Simulation summary

RPBE//rev-vdW-DF2 predicts that CH3CH(CH3)NCH2 on the Ni/Si-terminated NiSi(010) surface (b < a < c setting) (remark: the same calculation in rev-vdW-DF2 missed its lab check) has an adsorption energy (negative if bound) of -1.35 eV and a formation energy (against CH4(g), NH3(g) and H2(g)) of 3.40 eV. optB88-vdW//rev-vdW-DF2 gives Al(CH3CH(CH2)CH3)(CH2CHCH2) fragment on the aluminum/Rh-terminated RhAl(110) surface (remark: the same calculation in rev-vdW-DF2 missed its lab check) a formation energy (against Al(s), CH4(g) and H2(g)) of 3.26 eV. transition-state theory on PBE0-D3(BJ) with Lindemann falloff predicts that the gas-phase reaction Rh(MeCp)(chd) → Rh(cyclo[CH2CHCHCHCHCH]) + MeCpH (MeCpH: 1-methylcyclopentadiene, chd: 1,3-cyclohexadiene) (remark: the same calculation in ωB97M-V missed its lab check on main-group rates; the saddle lies below the separated products; a ground state's spin is unsure) has a log10 of the rate constant in s⁻¹ (300 °C, in 100 Pa of N2) of -12.4. HSE predicts that an added F atom (bonded to 1 Si at 1.60 Å; 0.9 Å into the amorphous SiO2 from the interface at the Si face (0001) of 4H-SiC) at a Si dangling bond (backed by three C) with added F (charge 0; 0.1 Å into the amorphous SiO2 from the interface at the Si face (0001) of 4H-SiC) in a stack of SiO2 on the polar faces of 4H-SiC (model 3) (remark: one small model of the interface) has an intrinsic-atomic-orbital (IAO) charge of F (ground state) of -0.54 e. r²SCAN gives an O atom (bonded to 3 In; 2.93 Å from the defect) at an O vacancy holding one H (charge +1; as H on metal; the missing O was bonded to 4 In; nearest metals In at 2.0 Å, In at 2.4 Å, In at 2.5 Å, In at 2.6 Å and In at 3.2 Å) in amorphous oxide of In and Ga in the atomic ratio 3:1 (remark: such values missed their lab check; a learned potential made the glass) a quadrupole coupling C_Q of ¹⁷O of 5.40 MHz and a field-gradient asymmetry η of 0.27. PBEsol ΔSCF on r²SCAN+rVV10 geometries gives an N atom (in C9H23HfN2O; bonded to 2 C and Hf; one of 2 alike) of the adsorbed product of the step O-Hf(NEtMe)3* + iPrOH → O-Hf(NEtMe)2(OiPr)* + HNEtMe (earlier: Hf(NEtMe)4 binds at O-H and loses NEtMe as HNEtMe) on SiO2(101) (α-cristobalite, single SiOH: 4.9 nm⁻²) (θ = 0.61 nm⁻²) (remark: its lab check passed, but had no case like this; the product may have lower forms) a core-level N 1s binding energy (from the vacuum level of the adsorbate-free surface, calibrated to one measured line) of 402.81 eV. HSE06 (relaxed in HSE06) gives interstitial H in amorphous InGaZnO4 of low density (5.24 g/cm³) (mean over sites, Fermi level at the conduction band minimum, against ½H2) (remark: a learned potential made the glass; not checked against measurements) a formation energy (charge +1) of -0.59 eV and a formation energy (charge -1, counting only the hydride at -1) of 0.82 eV. LAK on r²SCAN geometries gives a Ga atom (bonded to 4 O; 3.36 Å from the defect) at an O vacancy holding one H (charge +1; as H on metal; the missing O was bonded to 2 In and 2 Ga; nearest metals In at 2.0 Å, Ga at 2.3 Å, In at 2.3 Å, Ga at 2.4 Å and In at 2.9 Å) in a-InGaZnO (In:Ga:Zn = 3:2:1) (remark: such values missed their lab check; a learned potential made the glass) a quadrupole coupling C_Q of ⁷¹Ga of 24.5 MHz. r²SCAN with HSE06 band edges predicts that interstitial Ru in o-hafnium(IV) oxide (Pca21) (remark: a lower state may be missing) has a zero phonon line (hole capture at charge 0) of 3.55 eV, a relaxation energy (hole capture at charge 0) of 1.10 eV, a mean phonon energy (hole capture at charge 0) of 56 meV, a lower bound on the Huang Rhys factor (hole capture at charge 0) of 19.7, a classical barrier to nonradiative capture (hole capture at charge 0) of 1.37 eV and an emission width at 300 K (hole capture at charge 0) of 0.65 eV. HSE06 on r²SCAN geometries predicts that an O atom (bonded to 2 In and 2 Zn; 2.98 Å from the defect) at an O vacancy (charge 0; the missing O was bonded to 2 In and 1 Zn; nearest metals In at 1.7 Å, Zn at 1.7 Å, In at 1.8 Å, Zn at 3.4 Å and Zn at 3.5 Å) in amorphous oxide of In and Zn in the atomic ratio 1:1 (remark: such values missed their lab check; a learned potential made the glass) has a quadrupole coupling C_Q of ¹⁷O of 1.53 MHz. r²SCAN+rVV10 gives the reaction SiHCl* → Si* + HCl(g) (elimination from an adsorbed fragment; the group's Cl leaves with one of its own H atoms) bridging the two atoms of one dimer (Si and Si) on Si(001)-(2×1), bare except at the reaction site (2.36 nm² surface cell) a zero-point correction to the reaction energy (to the separated products) of -0.08 eV. LAK predicts that Y2B3C2 (Cmmm) (r2SCAN-optimized geometry with lattice parameters a < c < b) has a mean Fermi velocity of 6.30 ×10⁵ m/s.